Computed values

Compound & Symmetry & Case & Functional & Remark & Result & experiment \\
\hline
tetragonal SmB2C2 & P4/mbm & - & r2SCAN meta-GGA & - & near-Fermi-level density of states (DOS, window half-width ≈ 0.2 eV) 0.662 states/eV per atom; spin polarization around the Fermi energy 88.34 %; largest local spin magnetic moment μ_spin 5.265 μB & - \\
cubic YB6 & Pm-3m & Bi_{Y} defect, 1/8 substitution & MS-PBEl & doubtful: it includes the strain energy of another functional's geometry & energy of substitution 6.17 eV & - \\
orthorhombic Ag2H2F5 (010) & Immm & 4.8 Å thin film & r2SCAN meta-GGA & - & near-Fermi-level density of states (DOS, window half-width ≈ 0.2 eV) 0.531 states/eV per atom & - \\
LaRh2P2 & P3221 & neutral Rh interstitial, 30-atom cell & BEEF-vdW & - & near-Fermi-level density of states (DOS, window half-width ≈ 0.4 eV) 0.500 states/eV per atom & - \\
monoclinic RhCu5 (010) & C2/m & 3.6 Å thin film & HSE06 hybrid DFT & - & near-Fermi-level density of states (DOS, window half-width ≈ 0.2 eV) 0.374 states/eV per atom & - \\
ε-Fe5Al8 & - & - & SOGGA11 & doubtful: it includes the strain energy of another functional's geometry & ΔEf -0.29 eV per atom & - \\
MgSO4 & I41/amd & (110) surface, 9.3 Å film & HSE06 hybrid DFT & - & electron affinity (EA) 2.12 eV & - \\
orthorhombic NiCu11Sn4 & Pmm2 & neutral C_{i} defect, pure-element reservoirs, 32-atom supercell & r2SCAN meta-GGA & doubtful & defect formation enthalpy ΔHf 2.90 eV & - \\
trigonal InSb & P3m1 & Mn_{In} defect, 1/18 substitution & HSE06 hybrid DFT & - & theoretical maximum gap around the Fermi energy 0.213 eV; total spin moment ms of the cell 4 μB; largest local spin magnetic moment μ_spin 4.386 μB & undoped InSb (zincblende, F-43m): band gap 0.17 eV (300 K) \\
tetragonal Mg2HfO4 & I4_1/amd & neutral Mg_{Hf} defect, pure-element reservoirs, 28-atom supercell & DFT-LDA & doubtful: it includes the strain energy of another functional's geometry & defect formation enthalpy ΔHf 8.29 eV & - \\
SrAgTeF & P4/nmm & (100) surface, 8.6 Å film & r2SCAN meta-GGA & - & surface energy per unit area 0.56 J/m2 & - \\
La2Pd6BSn & C2/m & neutral La-on-Pd antisite, 30-atom cell, from the pure elements & DFT (PBEsol) & - & defect formation enthalpy ΔHf 0.24 eV & - \\
monoclinic GaNbO4 (001) & P2/c & 7.4 Å thin film & r2SCAN meta-GGA & - & electron affinity (EA) 3.95 eV & - \\
BaRuO4 & P21/c & N substituting for O (site 4 of 4), 1 in 16 & DFT (PBEsol) & - & energy of substitution 2.71 eV & - \\
triclinic Ag2Cd4Tl2S7Cl & P1 & mid pair & HSE06 hybrid DFT & - & theoretical maximum gap around the Fermi energy 1.224 eV; theoretical energy gap between occupied and unoccupied states 1.224 eV & - \\
BaPdIn & C2/m & (110) surface, 8.8 Å film & DFT (PBEsol) & - & surface energy per unit area 0.90 J/m2 & - \\
ThIrBi & - & (110) film, thickness ≈ 7 Å, Sc substituted for the outermost Th & r2SCAN meta-GGA & - & near-Fermi-level density of states (DOS, window half-width ≈ 0.2 eV) 0.866 states/eV per atom & - \\
tetragonal AuCu3 (100) & I4/mmm & 3.7 Å thin film & DFT (PBEsol) & - & near-Fermi-level density of states (DOS, window half-width ≈ 0.2 eV) 0.347 states/eV per atom & - \\
Y5W2S12 & C2/m & - & r2SCAN meta-GGA & - & ΔEf -1.75 eV per atom & - \\
orthorhombic LaI3 & Cmcm & sheet, 3L & HSE06+D3(BJ) & - & ionization energy 6.54 eV & - \\
trigonal SrLaZn2Si2 (11-20) & P-3m1 & 6.3 Å thin film & DFT (PBEsol) & - & near-Fermi-level density of states (DOS, window half-width ≈ 0.2 eV) 0.632 states/eV per atom & - \\
tetragonal MnPd8 & I4/mmm & - & SevenNet-0 (machine-learned potential) & - & incompressibility 139 GPa & - \\
Ta2Mo3 & R-3m & (0001) surface, 18.5 Å film & r2SCAN meta-GGA & - & surface energy per unit area 3.66 J/m2 & - \\
tetragonal Zr5Te4 (001) & I4/m & 7.6 Å thin film & DFT-LDA & doubtful: it includes the strain energy of another functional's geometry & surface energy per unit area 1.47 J/m2 & - \\
monoclinic Ti4TaRu & C2/m & - & r2SCAN meta-GGA & - & ΔEf -0.27 eV per atom & - \\
monoclinic Ag5Al3 & C2/m & - & DFT (PBEsol) & - & near-Fermi-level density of states (DOS, window half-width ≈ 0.4 eV) 0.247 states/eV per atom & - \\
Fe2Al3Si & Fd-3m & Au substituting for Fe, 1 in 8 & optB88-vdW & - & near-Fermi-level density of states (DOS, window half-width ≈ 0.4 eV) 0.552 states/eV per atom; spin polarization around the Fermi energy -2.71 %; total spin moment ms of the cell 0.685 μB; largest local spin magnetic moment μ_spin 0.148 μB & - \\
tetragonal ZrS (100) & P4/nmm & 12.5 Å thin film & r2SCAN meta-GGA & - & mean NN distance 2.569 Å; distance between the top and bottom atomic planes of the slab 11.16 Å; smallest interatomic separation 2.482 Å & - \\
LaPtRhGe2 & - & (100) film, slab thickness of about 8 Å, indexed in the ordered cell, Pt atoms nearest the surface replaced with Ir & HSE06 hybrid DFT & - & theoretical bandgap energy 0.00 eV & - \\
CaNi4O8 & R-3m & P substituting for O (site 2 of 2), 3.12% P & r2SCAN meta-GGA & - & unit-cell parameter a 5.666 Å; c-axis lattice parameter 16.80 Å; average distance from the dopant site to its 3 nearest neighbors 2.161 Å; ΔV_atom/V_atom 1.083 % & - \\
monoclinic Mg2PdAu8 (001) & C2/m & 18.6 Å thin film & PET-OMAD-S (machine-learned potential) & - & surface energy per unit area 1.24 J/m2 & - \\
hexagonal Zr6PdSe2 & P-62m & - & HSE06 hybrid DFT & - & near-Fermi-level density of states (DOS, window half-width ≈ 0.2 eV) 0.393 states/eV per atom & - \\